Q: What does LAK on r2SCAN geometries give for an O atom (bonded to 2 In and 1 Ga; 2.72 Å from the defect) at an O vacancy holding one H (charge +1; as H on metal; the missing O was bonded to 1 In and 3 Zn; nearest metals Zn at 1.9 Å, Zn at 2.3 Å, In at 2.6 Å, Zn at 2.9 Å and Ga at 3.2 Å) in amorphous InGaZnO4 generated with a cooling rate of 270 K/ps (remark: such values missed their lab check; a learned potential made the glass; includes a lasting rearrangement of the glass)?
A: The quadrupole coupling C_Q of ¹⁷O is 5.02 MHz.

Q: What does LAK on r2SCAN geometries give for an O atom (bonded to 1 In and 3 Zn; 2.80 Å from the defect) at interstitial H (charge +1; as a hydroxyl; nearest metals Zn at 2.5 Å, Zn at 2.5 Å, Zn at 2.6 Å, Zn at 2.6 Å and Zn at 2.6 Å) in amorphous In-Zn oxide (In:Zn = 1:3) (remark: such values missed their lab check; a learned potential made the glass; includes a lasting rearrangement of the glass; the sign means little, as η is near 1)?
A: The quadrupole coupling C_Q of ¹⁷O is 1.80 MHz.

Q: What does HSE06 on r2SCAN geometries give for an O atom (bonded to 2 In and 2 Zn; 2.82 Å from the defect) at interstitial H (charge -1; as H on metal; nearest metals Zn at 1.6 Å, Zn at 1.7 Å, Zn at 2.9 Å, In at 2.9 Å and Ga at 3.0 Å) in amorphous 5:1:3 indium-gallium-zinc oxide (remark: such values missed their lab check; a learned potential made the glass; usually not the lowest form at this charge)?
A: The quadrupole coupling C_Q of ¹⁷O is -2.26 MHz.

Task: estimate the LAK on r2SCAN geometries result for an O atom (bonded to 2 In and 1 Zn at 2.15 to 2.16 Å) in amorphous 2:1:2 indium-gallium-zinc oxide (no defects, quench #3) (remark: such values missed their lab check; a learned potential made the glass).
Answer: quadrupole coupling C_Q of ¹⁷O 2.82 MHz

Task: estimate the LAK on r2SCAN geometries result for an O atom (bonded to 1 In, 2 Ga and 1 Zn; 3.79 Å from the defect) at interstitial H (charge -1; as a hydroxyl; nearest metals In at 2.6 Å, In at 2.6 Å, Ga at 2.7 Å, Zn at 2.8 Å and In at 3.1 Å) in amorphous 3:1:2 indium-gallium-zinc oxide (remark: such values missed their lab check; a learned potential made the glass; it may ionize in a larger cell; metals trap two of the electrons, and in HSE06 such forms are almost never as stable as charge +1).
Answer: quadrupole coupling C_Q of ¹⁷O -3.60 MHz

Task: estimate the HSE06 on r2SCAN geometries result for an O atom (bonded to 4 In; 2.37 Å from the defect) at an O vacancy holding two H (charge +2; as one H on metal and a hydroxyl; the missing O was bonded to 2 In and 2 Ga; nearest metals Ga at 2.0 Å, In at 2.2 Å, Ga at 2.2 Å, In at 2.7 Å and Ga at 3.4 Å) in amorphous In-Ga mixed oxide with a molar In-to-Ga ratio of 3:1 (remark: such values missed their lab check; a learned potential made the glass).
Answer: quadrupole coupling C_Q of ¹⁷O 1.88 MHz

Q: What does LAK on r2SCAN geometries give for an O atom (bonded to 1 Ga and 2 Zn; 3.16 Å from the defect) at an O vacancy (charge +2; the missing O was bonded to 1 In and 2 Zn; nearest metals In at 2.3 Å, Zn at 2.6 Å, Zn at 2.9 Å, Zn at 2.9 Å and Zn at 3.1 Å) in amorphous 1:3:6 indium-gallium-zinc oxide (remark: such values missed their lab check; a learned potential made the glass)?
A: The quadrupole coupling C_Q of ¹⁷O is 5.86 MHz.

Task: estimate the HSE06 on r2SCAN geometries result for an O atom (bonded to 2 In, 1 Ga and 1 Zn; 3.69 Å from the defect) at an O vacancy holding one H (charge +1; as H on metal; the missing O was bonded to 2 In and 1 Ga; nearest metals Ga at 1.7 Å, In at 2.1 Å, In at 3.3 Å, In at 3.5 Å and Ga at 3.6 Å) in amorphous 2:3:1 indium-gallium-zinc oxide (remark: such values missed their lab check; a learned potential made the glass).
Answer: quadrupole coupling C_Q of ¹⁷O -2.82 MHz

Task: estimate the r2SCAN with semicore states result for an O atom (bonded to 2 In and 2 Zn at 1.98 to 2.11 Å) in amorphous In-Zn mixed oxide with a molar In-to-Zn ratio of 1:1 (no defects, quench #2) (remark: such values missed their lab check; a learned potential made the glass).
Answer: quadrupole coupling C_Q of ¹⁷O 2.32 MHz

Q: What does HSE06 on r2SCAN geometries give for an O atom (bonded to 3 Ga at 1.84 to 1.97 Å) in Ga2O3 in the amorphous phase (no defects, quench #2) (remark: such values missed their lab check; a learned potential made the glass; the sign means little, as η is near 1)?
A: The quadrupole coupling C_Q of ¹⁷O is 3.82 MHz.

Task: estimate the HSE06 on r2SCAN geometries result for an O atom (bonded to 2 In and 1 Ga at 1.80 to 2.21 Å) in amorphous 2:1:1 indium-gallium-zinc oxide (no defects, quench #5) (remark: such values missed their lab check; a learned potential made the glass).
Answer: quadrupole coupling C_Q of ¹⁷O 5.39 MHz

Q: What does r²SCAN give for an O atom (bonded to 2 In and 1 Ga; 3.51 Å from the defect) at interstitial H (charge +1; as a hydroxyl; nearest metals Ga at 2.4 Å, Zn at 2.5 Å, Ga at 3.2 Å, In at 3.3 Å and In at 3.6 Å) in amorphous 1:1:2 indium-gallium-zinc oxide (remark: such values missed their lab check; a learned potential made the glass)?
A: The quadrupole coupling C_Q of ¹⁷O is 5.98 MHz and the field-gradient asymmetry η is 0.42.

Task: estimate the HSE06 on r2SCAN geometries result for an O atom (bonded to 4 In; to 3 In without the defect; 3.94 Å from the defect) at interstitial H (charge -1; as H on metal; nearest metals In at 1.8 Å, In at 1.9 Å, In at 3.2 Å, In at 3.3 Å and In at 3.4 Å) in In2O3 in the amorphous phase (remark: such values missed their lab check; a learned potential made the glass; usually not the lowest form at this charge; includes a lasting rearrangement of the glass).
Answer: quadrupole coupling C_Q of ¹⁷O 2.14 MHz

Task: estimate the r²SCAN result for an O atom (bonded to 2 In and 1 Ga at 1.82 to 2.14 Å) in amorphous In-Ga oxide (In:Ga = 1:1) (defect-free, quenched sample 2) (remark: such values missed their lab check; a learned potential made the glass).
Answer: quadrupole coupling C_Q of ¹⁷O 5.73 MHz and field-gradient asymmetry η 0.35

Task: estimate the LAK on r2SCAN geometries result for an O atom (bonded to 4 In at 2.15 to 2.21 Å) in amorphous In-Zn mixed oxide with a molar In-to-Zn ratio of 2:1 (no defects, quench #2) (remark: such values missed their lab check; a learned potential made the glass).
Answer: quadrupole coupling C_Q of ¹⁷O 1.90 MHz

Task: estimate the HSE06 on r2SCAN geometries result for an O atom (bonded to 2 Ga and 1 Zn; 2.47 Å from the defect) at an O vacancy holding one H (charge -1; as H on metal; the missing O was bonded to 1 In, 2 Ga and 1 Zn; nearest metals Ga at 1.6 Å, In at 1.8 Å, Ga at 2.1 Å, Zn at 2.6 Å and Zn at 3.6 Å) in amorphous 1:2:1 indium-gallium-zinc oxide (remark: such values missed their lab check; a learned potential made the glass; metals trap two of the electrons, and in HSE06 such forms are almost never as stable as charge +1).
Answer: quadrupole coupling C_Q of ¹⁷O 5.16 MHz

Q: What does LAK on r2SCAN geometries give for an O atom (bonded to 2 In and 2 Ga at 1.99 to 2.33 Å) in amorphous 2:1:3 indium-gallium-zinc oxide (no defects, quench #1) (remark: such values missed their lab check; a learned potential made the glass)?
A: The quadrupole coupling C_Q of ¹⁷O is 1.32 MHz.

Task: estimate the HSE06 on r2SCAN geometries result for an O atom (bonded to 2 Ga and 1 Zn; 2.84 Å from the defect) at an O vacancy holding one H (charge +1; as H on metal; the missing O was bonded to 3 Ga; nearest metals Ga at 2.0 Å, Ga at 2.4 Å, Ga at 2.5 Å, Ga at 3.1 Å and Zn at 3.5 Å) in amorphous Ga-Zn mixed oxide with a molar Ga-to-Zn ratio of 5:1 (remark: such values missed their lab check; a learned potential made the glass; the sign means little, as η is near 1).
Answer: quadrupole coupling C_Q of ¹⁷O -3.83 MHz

Task: estimate the r²SCAN result for an O atom (bonded to 2 In, 1 Ga and 1 Zn; to 2 In and 1 Ga without the defect; 2.58 Å from the defect) at interstitial H (charge -1; as H on metal; nearest metals Zn at 1.6 Å, Ga at 2.2 Å, Zn at 2.7 Å, Ga at 2.9 Å and In at 3.0 Å) in amorphous 1:3:2 indium-gallium-zinc oxide (remark: such values missed their lab check; a learned potential made the glass; usually not the lowest form at this charge).
Answer: quadrupole coupling C_Q of ¹⁷O 2.98 MHz and field-gradient asymmetry η 0.45

Task: estimate the LAK on r2SCAN geometries result for an O atom (bonded to 4 Zn; 3.63 Å from the defect) at an O vacancy holding two H (charge 0; as two H on metals; the missing O was bonded to 4 Zn; nearest metals Zn at 1.9 Å, Zn at 2.0 Å, Zn at 2.1 Å, Zn at 2.1 Å and Zn at 3.7 Å) in amorphous In-Ga-Zn oxide (In:Ga:Zn = 1:1:4) (remark: such values missed their lab check; a learned potential made the glass; includes a lasting rearrangement of the glass).
Answer: quadrupole coupling C_Q of ¹⁷O 0.59 MHz

Q: What does LAK on r2SCAN geometries give for an O atom (bonded to 4 Zn; 3.02 Å from the defect) at interstitial H (charge +1; as a hydroxyl; nearest metals Zn at 2.4 Å, Zn at 2.4 Å, Zn at 2.5 Å, Ga at 2.6 Å and Ga at 2.7 Å) in amorphous Ga-Zn oxide (Ga:Zn = 1:1) (remark: such values missed their lab check; a learned potential made the glass; includes a lasting rearrangement of the glass)?
A: The quadrupole coupling C_Q of ¹⁷O is -0.92 MHz.

Task: estimate the LAK on r2SCAN geometries result for an O atom (bonded to 1 In, 1 Ga and 1 Zn; 2.79 Å from the defect) at an O vacancy (charge +2; the missing O was bonded to 1 In, 1 Ga and 2 Zn; nearest metals In at 2.2 Å, Zn at 2.6 Å, Zn at 2.8 Å, Ga at 2.9 Å and Zn at 3.0 Å) in amorphous 5:1:6 indium-gallium-zinc oxide (remark: such values missed their lab check; a learned potential made the glass; the structure isn't a minimum in HSE06).
Answer: quadrupole coupling C_Q of ¹⁷O 2.89 MHz

Q: What does LAK on r2SCAN geometries give for an O atom (of a hydroxyl; neighbours In at 2.20 Å (which has 5 O), In at 2.26 Å (5 O), In at 2.36 Å (4 O); H at 0.972 Å; 0.97 Å from the defect) at an O vacancy holding two H (charge +2; as one H on metal and a hydroxyl; the missing O was bonded to 2 In and 2 Zn; nearest metals In at 2.0 Å, Zn at 2.2 Å, In at 2.4 Å, Zn at 2.7 Å and Zn at 3.1 Å) in amorphous 3:1:1 indium-gallium-zinc oxide (remark: such values missed their lab check; a learned potential made the glass)?
A: The quadrupole coupling C_Q of ¹⁷O is -5.40 MHz and the field-gradient asymmetry η is 0.39.

Q: What does HSE06 on r2SCAN geometries give for an O atom (bonded to 2 In, 1 Ga and 1 Zn; 3.91 Å from the defect) at an O vacancy (charge 0; the missing O was bonded to 2 In and 1 Ga; nearest metals Ga at 1.6 Å, In at 1.8 Å, In at 1.9 Å, In at 3.1 Å and Ga at 3.3 Å) in amorphous In-Ga-Zn oxide (In:Ga:Zn = 4:2:3) (remark: such values missed their lab check; a learned potential made the glass)?
A: The quadrupole coupling C_Q of ¹⁷O is 2.46 MHz.